Computed values

crystal	symmetry	system	functional	result
In3Ga2AlP6	No. 8	+0.75% (001) biaxial strain	PET-OMAD-S (machine-learned potential)	mean atomic volume 22.9 Å^3/atom
Mn3S2Se	No. 119	(100)-layered antiferromagnetic order	GGA-PBE	density 3.918 g/cm3; ⟨dNN⟩ 2.395 Å